With r2SCAN on HSE06 geometries, we obtain for the (Ca_Al–Sc_Al) defect complex in AlN (charge +1, spin 1, about Cs symmetry, nucleus: Al with 4 N at 1.85 to 1.91 Å, 1.91 Å from the atom with the most spin, mean of 2 alike) (remark: the isotropic part lacks core polarization) an a_iso(²⁷Al) of -13.2 MHz and a ²⁷Al anisotropic hyperfine constant b (A∥ = a + 2b) of 0.24 MHz.